PET-OMAD-S (machine-learned potential) predicts that a neutral missing Pt atom (next to 6 Ga and 7 Pt) in orthorhombic Pt5Ga3 (Cmmm, #65) (32-atom cell, Ga-rich growth conditions) has an E_form of 0.0 eV. DFT (PBE) gives a neutral missing Cs atom in trigonal Cs2NbF6 (P-3m1, #164) (27-atom supercell, referenced to the pure elements) an E_form of 1.1 eV. WC gives a neutral missing Pt atom in tetragonal Mg2PtAg (P4/mmm, #123) (32-atom supercell, referenced to the pure elements) (remark: doubtful: it includes the strain energy of another functional's geometry) an E_form of 1.9 eV. rev-vdW-DF2 predicts that a neutral missing H atom in monoclinic H2MnO2 (C2/m, #12) (30-atom supercell, referenced to the pure elements) has an E_form of 0.2 eV. DFT (PBEsol) gives a neutral missing Si atom in monoclinic YScSi2O7 (C2, #5) (33-atom supercell, referenced to the pure elements) an E_form of 13.2 eV. revPBE predicts that a neutral O interstitial in yavapaiite-type BaSnP2O8 (36-atom supercell, referenced to the pure elements) (remark: doubtful: it includes the strain energy of another functional's geometry) has an E_form of 2.4 eV. DFT (PBE) gives a neutral missing Sr atom in tetragonal Sr2ZrSnO6 (I4/m, #87) (30-atom supercell, referenced to the pure elements) an E_form of 8.7 eV. DFT (PBE) predicts that a neutral missing Sb atom (next to 2 Ga and 2 In) in orthorhombic InGa2AlSb4 (Pmm2, #25) (in-plane biaxial strain of -1.6%, (001)-oriented ({001} in the tetragonal setting), supercell size 32 atoms, elemental reference states) (remark: doubtful: it includes the strain energy of another functional's geometry) has an E_form of 1.7 eV. r2SCAN meta-GGA predicts that a neutral P vacancy (site 3 of 4) in B2Al3P4As (R3m) (40-atom cell, from the pure elements) has an E_form of 3.6 eV. PET-OMat-S+D3(BJ) (machine-learned potential) gives a neutral missing In atom (next to 1 Ga and 3 S) in trigonal InGaSSe (P3m1, #156) (32-atom supercell, referenced to the pure elements) an E_form of 3.2 eV. r²SCAN+SOC gives a neutral As-on-In antisite (next to 3 As and 1 Sb) in rhombohedral In2Ga2SbAs3 (R3m, #160) (32-atom supercell, referenced to the pure elements) (remark: doubtful: it includes the strain energy of another functional's geometry) an E_form of 1.9 eV. DFT (PBE) predicts that a neutral Li vacancy in a sheet of Li2ReCl6 (36-atom cell, from the pure elements) has an E_form of 3.3 eV.